alpha-alumina, vanadium at the Al position, charge +2, no free-carrier scattering, 1e20 defects/cm³
functional: r2SCAN + T-matrix and Boltzmann transport
remark: this method missed its lab check on dopants that give free carriers; the defect's scattering is probably a little low
average inverse relaxation time for phonon-defect scattering at 2 THz (force-constant change ΔK only): 0.40 ns⁻¹
average inverse relaxation time for phonon-defect scattering at 3 THz (force-constant change ΔK only): 2.2 ns⁻¹
average inverse relaxation time for phonon-defect scattering at 4 THz (force-constant change ΔK only): 8.4 ns⁻¹
average inverse relaxation time for phonon-defect scattering at 6 THz (force-constant change ΔK only): 94 ns⁻¹
average inverse relaxation time for phonon-defect scattering at 8 THz (force-constant change ΔK only): 120 ns⁻¹
average inverse relaxation time for phonon-defect scattering at 12 THz (force-constant change ΔK only): 130 ns⁻¹

O vacancy near the interface of amorphous Al2O3 on monolayer MoS2, 1.5 Å into the amorphous Al2O3 from interface 1, total charge +2, reaction: H in the O vacancy + H on a nearby anion → the vacancy + H2
functional: r2SCAN+rVV10
remark: one path at one site in one model; may include a change elsewhere in the stack; the products have a lower arrangement; only H's modes are counted; not checked against measurements
vibrational zero-point term in the forward activation barrier for ¹H: -0.111 eV
zero-point energy contribution to the forward reaction barrier for deuterium: -0.078 eV
ΔZPE‡_rev (H): -0.001 eV
ΔZPE‡_rev (D): -0.001 eV
zero-point vibrational energy (ZPVE) correction to the energy of reaction, with H: -0.110 eV
reaction ZPE change, products minus reactants, with D: -0.078 eV

Si(111), with one H on each top Si atom, etch step (*Si)SiBr3 + Br(g) → *Si• + SiBr4(g) (Br• breaking the last Si-Si back bond; once the site has reacted with 2 HBr), 1.15 nm² cell
functional: RPBE//r2SCAN+rVV10
remark: r2SCAN+rVV10 missed its lab check on barriers; its electronic state is in doubt; semilocal DFT tends to lower or remove radicals' barriers; the path was followed in a higher electronic state
ETS − E_products(ads): 3.11 eV

the intermediate in the aqueous cleavage of the In-As bond of In(OH)2(H2O)-AsH2 (a cluster model of InAs) by acid hydrolysis with H3O⁺, no further explicit waters, etchant at 1 mol/L, hydrolysis; at this point: with the bond whole and no new group other than water on the metal
functional: B3LYP-D4/C-PCM
In–As distance to the leaving group: 2.642 Å

ZrO2:(Y,Cl) in the polar Pca2₁ phase, 6.25% cation-site Y and 3.12% anion-site Cl, stress-free, one quasi-random Zr30Y2O62Cl2 cell, uniform polarization reversal with the polar and spacer layers swapping roles
functional: r2SCAN+rVV10
mean anion displacement relative to the cations: 0.518 Å
path-averaged effective charge of an anion: -1.89 e

amorphous In-Ga-Zn oxide (In:Ga:Zn = 5:1:3), metal with a share of the trapped electrons at an O vacancy holding one H (charge -1; with two electrons trapped on metals)
functional: r2SCAN ΔSCF
remark: not checked against measurements; a learned potential made the glass; without the cell's charged background, about 0.2 eV higher per unit of positive charge; most sites may ionize in a larger cell; most sites are probably less stable than at charge +1
Ga 2p core-level shift (CLS) averaged over 4 Ga sites and referenced to the mean Ga binding energy in the defect-free film: -0.39 eV
minimum Ga 2p core-level shift (CLS) across 4 Ga sites, referenced to the mean Ga binding energy in the defect-free film: -0.74 eV
Ga 2p core-level binding energy shift relative to the Ga average in the defect-free film (maximum over 4 sites where the atom is Ga): -0.16 eV
In 3d core-level shift (CLS) averaged over 30 In sites and referenced to the mean In binding energy in the defect-free film: -0.35 eV
minimum In 3d core-level shift (CLS) across 30 In sites, referenced to the mean In binding energy in the defect-free film: -0.66 eV
In 3d core-level binding energy shift relative to the In average in the defect-free film (maximum over 30 sites where the atom is In): 0.02 eV

Ni(iPr-amd)2 adsorbed on Ni/Si-terminated NiSi(111) precovered with 3.9 I per nm², 1.54 nm² cell, iPr-amd: N,N'-diisopropylacetamidinate
functional: rev-vdW-DF2
remark: this method missed its lab check on clean surfaces; the clean surface was searched harder than the layer; it binds differently on the clean surface
weakening of adsorption relative to the clean surface (positive if weaker): 2.14 eV

reaction Hf(MeCp)(NH)* → Hf(NH)* + (MeCp)* on Hf/N-terminated HfN(100)
functional: harmonic transition-state theory on optB88-vdW//rev-vdW-DF2
remark: the same calculation in rev-vdW-DF2 missed its lab check on barriers; close to its periodic image, so may depend on the cell's size
log₁₀ of the forward rate constant kf (s⁻¹) at 200 °C: -6.6
log₁₀ of the forward rate constant kf (s⁻¹) at 300 °C: -3.4
log₁₀ of the forward rate constant kf (s⁻¹) at 400 °C: -1.1
log10 of the reverse reaction rate per site in s⁻¹ at unit coverages and 300 °C: 4.3